DFT results

Crystal & Symmetry & System & Functional & Result \\
\hline
tetragonal YFeSi & #129 & - & rev-vdW-DF2 & near-Fermi-level density of states (DOS, window half-width ≈ 0.2 eV) 0.950 states/eV per atom \\
B2 GdAl & #221 & (110)-oriented surface, 5.1 Å thick layer & GGA-PBEsol & near-Fermi-level density of states (DOS, window half-width ≈ 0.2 eV) 1.314 states/eV per atom; spin polarization P close to the Fermi level -40.19 %; maximum local spin moment 6.864 μB \\
Co2PtNi3 & R-3m & (0001) surface, 18.5 Å film & r²SCAN & near-Fermi-level density of states (DOS, window half-width ≈ 0.2 eV) 0.937 states/eV per atom; spin polarization P close to the Fermi level -75.37 %; maximum local spin moment 2.060 μB \\
tetragonal ScMnRuSi2 & #119 & (100)-oriented surface, 7.7 Å thick layer & HSEsol & near-Fermi-level density of states (DOS, window half-width ≈ 0.2 eV) 0.353 states/eV per atom; spin polarization P close to the Fermi level 24.85 %; maximum local spin moment 3.990 μB \\
Mo2Cr & P-3m1 & (0001) surface, 10.6 Å film & SOGGA & near-Fermi-level density of states (DOS, window half-width ≈ 0.2 eV) 0.753 states/eV per atom \\
Zr5In3 & - & (110) film, about 8 Å thick ({101} on the underlying tetragonal axes) & GGA-PBEsol & near-Fermi-level density of states (DOS, window half-width ≈ 0.2 eV) 1.277 states/eV per atom \\
BaAg2Sb2 & P4/nmm & - & optB88-vdW & near-Fermi-level density of states (DOS, window half-width ≈ 0.2 eV) 0.343 states/eV per atom \\
trigonal Au3CuIn2Sn6 & #164 & (10-10)-oriented surface, 3.8 Å thick layer & rev-vdW-DF2 & near-Fermi-level density of states (DOS, window half-width ≈ 0.2 eV) 0.624 states/eV per atom \\